First-principles data

Compound, Case, Theory, Remark, Isotropic ¹¹⁹Sn hyperfine coupling constant A_iso [MHz], A_dip(¹¹⁹Sn) (A∥ = A_iso + 2A_dip) [MHz]
tetragonal rutile tin dioxide, "cobalt at the tin position, charge +1, spin 1, about C2v symmetry, nucleus: Sn with 6 O at 2.06 to 2.09 Å, 3.15 Å from the atom with the most spin, mean of 2 alike", r²SCAN on HSE06 geometries, the ground state is unsure; the isotropic part lacks core polarization, 61.7, -0.20